Calculated properties

## MnPt2Cu6 (C2/m), (100) facet, 15.8 Å thick film
DFT-LDA results
remark: not the ground state; doubtful: it includes the strain energy of another functional's geometry
surface formation energy: 2.46 J/m2

## Rb5CoTeO2 (P4/mmm), Ba(Rb) (10-fold site), substitution level 1/20
DFT (PBEsol) results
remark: doubtful: the moment doesn't fit the electron count, so bands are partly filled on this k-mesh
net magnetic moment of the simulation cell (spin only): 7.25 Bohr magnetons
largest on-site spin moment: 1.662 Bohr magnetons

## Ir2InO6 (P-31m)
HISS results
remark: doubtful: the cell's symmetry or starting geometry may have kept it from a lower structure
largest on-site spin moment: 0.844 Bohr magnetons

## Ir12Co2Ru (I4/m)
PET-OMat-S (machine-learned potential) results
θD from the mean sound velocity: 429.4 K

## Ta4NbW11 (P-4m2), V(W)^0 (site 1 of 7), 32-atom simulation cell
SG4 results
DOS within ~0.4 eV of EF: 0.595 states/eV per atom

## YNi2Zn (Pmma)
r2SCAN meta-GGA results
lattice parameter a: 4.917 Å
b lattice parameter: 3.930 Å
cell length c: 6.582 Å

## C54 TiSi2 (Fddd), Bi substituting for Ti, 1 in 12
PBEsol+DMFT results
largest persistent d-electron local moment in the paramagnet: 0.094 Bohr magnetons
largest equal-time local magnetic moment of any d shell: 1.643 Bohr magnetons

## CaZnAsCl (R-3m), two-dimensional crystal, layer number N = 1
r2SCAN+D3(BJ) results
calculated min. direct gap: 1.394 eV

## HfCo2Ni2Ga3 (P-4m2)
r2SCAN meta-GGA results
volume: 12.6 A^3/atom

## Mg4P6N12S (I-43m), Ag substituting for Mg, 12.5% Ag
r2SCAN+D3(BJ)-ATM results
net magnetic moment of the simulation cell (spin only): 1 Bohr magnetons
largest on-site spin moment: 0.287 Bohr magnetons

## Th5Pb4 (P63/mcm), As(Pb) (9-fold site), substitution level 1/16
PET-OMat-S (machine-learned potential) results
substitutional energy: -1.16 eV

## Mn2PdN (C2/m), C(N), substitution level 1/8
PBEsol+DMFT results
largest persistent d-electron local moment in the paramagnet: 3.148 Bohr magnetons
largest equal-time local magnetic moment of any d shell: 3.433 Bohr magnetons